Simulation summary

When Li on the Ga site complexed with the Li interstitial in wurtzite GaN (charge +1, spin 1, about Cs symmetry, nucleus: Ga with 4 N at 1.91 to 1.98 Å and 1 Li at 2.63 Å, 1.98 Å from the atom with the most spin, mean of 2 alike) is calculated with DD-PBE0 on HSE06 geometries (remark: the isotropic part lacks core polarization), the isotropic ⁶⁹Ga hyperfine coupling a is -45.8 MHz and the axial ⁶⁹Ga hyperfine coupling b (A∥ = a + 2b) is 1.09 MHz.